| formula | symmetry | system | functional | remark | result |
|---|---|---|---|---|---|
| m-zirconia | - | defect pair of Ti at the Zr position and Sc at the Zr position | HSE06 | the host may rearrange around Sc_Zr–Ti_Zr(+2); the host may rearrange around Sc_Zr(+1) | binding energy E$_{b}$ for Sc$_{\mathrm{Zr}}^{+}$ + Ti$_{\mathrm{Zr}}^{+}$ ⇌ (Sc$_{\mathrm{Zr}}$–Ti$_{\mathrm{Zr}}$)$^{2+}$ (positive if bound) 0.08 eV |
| Mg0.5Zn0.5SiN2 | Pna21 | random alloy | r2SCAN | - | ΔH$_{f}$ -1.2 eV atom⁻¹ |
| tetragonal CuAlTe$_{2}$ (copper aluminum ditelluride) | I$\bar{4}$2d, no. 122 | (101) surface plane, outermost layer Cu, subsurface Te, from the bulk band edges | r2SCAN+rVV10 | - | EA 3.2 eV |
| cubic zinc telluride | - | defect pair of H at an interstitial site and N at the Te position | r2SCAN | the host may rearrange around N_Te–H_i(-2) | binding energy E$_{b}$ for N$_{\mathrm{Te}}^{-}$ + H$_{\mathrm{i}}^{-}$ ⇌ (N$_{\mathrm{Te}}$–H$_{\mathrm{i}}$)$^{2-}$ (positive if bound) 0.53 eV |
| cubic ordered Cd$_{0.25}$Zn$_{0.75}$S | P$\bar{4}$3m, no. 215 | Al at the Zn position, defect formation energy minimized over growth conditions | r2SCAN with HSE06 band edges | - | formation energy with the Fermi level at midgap -0.35 eV |
| monoclinic NdNiB$_{5}$O$_{10}$ | P2$_{1}$/c, no. 14 | (010) surface plane, outermost layer a half-occupied layer of O, subsurface 2 B (out of NiB$_{2}$O$_{2}$), O, BO (out of BO$_{2}$), O (out of BO$_{2}$), NiO$_{2}$ (out of NiB$_{2}$O$_{2}$), O, a half-occupied layer of O, NdB$_{2}$, O, O, O, O, NdB$_{2}$, 2 O, O, NiB$_{2}$O$_{2}$, O, BO$_{2}$ and BO$_{2}$ | r2SCAN+U | 4f levels left out | calculated surface band gap 3.05 eV |
| Sc$_{x}$Y$_{1-x}$AlO$_{3}$ (x = 0.375) | Pnma, no. 62 | statistically disordered mixed crystal | HSE06 | - | calculated energy band gap 6.5 eV |
| BaAu2P4 | Fddd | (001) surface, ending in half a plane of Ba over 2 P | r2SCAN | - | surface energy 0.5 J/m² |